Simulation summary

[r2SCAN on r2SCAN+rVV10 geometries] substrate-free TiO₂ film (tetragonal rutile, P42/mnm) with (110) orientation and 6 layers of cations, (2×1) surface supercell, unpassivated, 1 Ba_Ti + 1 V_O per 38 Å², dopants in the top cation layer (remark: the same calculation in r2SCAN+rVV10 missed its lab check): E_seg for Ba from the film centre, negative if favourable = -1.465 eV per Ba